formula, system, functional, remark, "Ea(from adsorbed state, 250 °C) in the Arrhenius rate law [eV]", log10 of the attempt frequency for reaction from the adsorbed state in s⁻¹ at 250 °C, "log10 of the surface reaction rate constant relative to the adsorbed state, k in s⁻¹, T = 250 °C", "decadic logarithm of the reverse reaction rate constant, k in s⁻¹, at 250 °C", log10 of the reaction probability at 250 °C
a-SiO2 with an OH site density of 4.1 sites/nm², "reaction O-H* + SiMe3Cl → O-SiMe3* + HCl (SiMe3Cl = chlorotrimethylsilane), surface cell area 1.45 nm², p = 10 Pa", transition-state theory on r²SCAN+rVV10, this method missed its lab check on sticking probabilities; one patch of a glass that a learned potential made; the slab has a lower form, 1.34, 11.3, -1.6, -0.7, -10.9